DFT results

According to HSE06+D3, alpha-HgI2 (P42/nmc, No. 137) has a magnetic moment of 0.00 μB per atom.
At the r2SCAN meta-GGA level, Rh6MgY4Ge6 (Im-3m, No. 229) shows a magnetic moment of 0.00 μB per atom.
At the r2SCAN+rVV10 level, BaLiP (P-6m2, No. 187) shows a magnetic moment of 0.00 μB per atom.
At the r2SCAN meta-GGA level, Ta2SnNaS4 (P3m1, No. 156) shows a magnetic moment of 0.00 μB per atom.
According to r2SCAN+rVV10, CrLuSe3 (R3c, No. 161) has a magnetic moment of 0.60 μB per atom.
According to HSE06+D3, GaGeS (R-3m, No. 166) has a magnetic moment of 0.00 μB per atom.
According to r2SCAN meta-GGA, Na3O3N (Cmm2, No. 35) has a magnetic moment of 0.00 μB per atom.
At the r2SCAN meta-GGA level, PaNi2 (Fd-3m) shows a magnetic moment of 0.00 μB per atom.
According to r2SCAN+rVV10, Tl2MnVCl6 (Fm-3m) has a magnetic moment of 0.00 μB per atom.
At the DFT (PBEsol) level, BeFe4CrTi2 (P4/mmm, No. 123) shows a magnetic moment of 0.00 μB per atom.
According to r2SCAN meta-GGA, Fe2YSiC (Cmcm, No. 63) has a magnetic moment of 0.00 μB per atom.
According to r2SCAN+rVV10, Y3O4Br (Cmcm, No. 63) has a magnetic moment of 0.00 μB per atom.
According to r2SCAN+rVV10, Nb3TlTe3 (P63/m, No. 176) has a magnetic moment of 0.00 μB per atom.
According to r2SCAN meta-GGA, Cs3MgGe2Br9 (R3m) has a magnetic moment of 0.00 μB per atom.
According to r2SCAN meta-GGA, CrScSe2S (P-1, No. 2) has a magnetic moment of 0.60 μB per atom.
According to r2SCAN+rVV10, AuMgCsTe2 (I-4m2, No. 119) has a magnetic moment of 0.00 μB per atom.
At the r2SCAN meta-GGA level, suolunite (Ca2Si2O5(OH)2·H2O) shows a magnetic moment of 0.00 μB per atom.
According to r2SCAN meta-GGA, MnMgS4 (P21/c, No. 14) has a magnetic moment of 0.00 μB per atom.
According to DFT (PBEsol), Au2CuKS2 (P21/m, No. 11) has a magnetic moment of 0.00 μB per atom.
At the r2SCAN meta-GGA level, Heusler AlMnPd2 (remark: the magnetic order is undecided) shows a magnetic moment of 1.09 μB per atom.
At the HSE06+D3 level, 3R-ZrCl2 (R3m) shows a magnetic moment of 0.00 μB per atom.
According to r2SCAN+D4, ScAlSe2Br2 (P-3m1) has a magnetic moment of 0.00 μB per atom.
According to r2SCAN+rVV10, PbSb2S4 (R-3m, No. 166) has a magnetic moment of 0.00 μB per atom.
According to r2SCAN meta-GGA, Zn2Pt2LaH (I4/mmm, No. 139) has a magnetic moment of 0.00 μB per atom.
According to r2SCAN meta-GGA, Ni6TaZr (P-6m2, No. 187) has a magnetic moment of 0.00 μB per atom.
According to r2SCAN meta-GGA, MgLi2GeS4 (Pmn21, No. 31) has a magnetic moment of 0.00 μB per atom.
At the r2SCAN meta-GGA level, aragonite-type PbCO3 shows a magnetic moment of 0.00 μB per atom.
According to DFT (PBEsol), La3Si4 (Immm, No. 71) has a magnetic moment of 0.00 μB per atom.
According to r2SCAN meta-GGA, Ir2MoGa (I4/mmm) (remark: the magnetic order is undecided) has a magnetic moment of 0.28 μB per atom.
At the r2SCAN+D4 level, GeSbTe3 (R-3, No. 148) shows a magnetic moment of 0.00 μB per atom.
According to r2SCAN meta-GGA, Li2ZnSi (F-43m) has a magnetic moment of 0.00 μB per atom.
At the DFT-LDA level, Cu3TaMg2P4 (P-42m, No. 111) shows a magnetic moment of 0.00 μB per atom.